First-principles data

Compound, Symmetry, Case, Theory, Remark, co-adsorption energy of neighbouring N2 fragments from a machine-learning interatomic potential at its own optimised geometries [eV]
MnCo5Ga4, R-3m, (11-20) slab, "PET-MAD, on structures that it relaxed and DFT didn't", "on (11−20), next to Co and Mn", -2.86
Mn2FeSi, F-43m, (1 1 0) slab, "PET-MAD, on structures that it relaxed and DFT didn't", "on (110), next to Fe, Mn and Si", -2.55
FeCo4Ga3, P4/mmm, (1 1 0) slab, "PET-MAD, on structures that it relaxed and DFT didn't", "on (110), next to Co, Fe and Ga", -1.26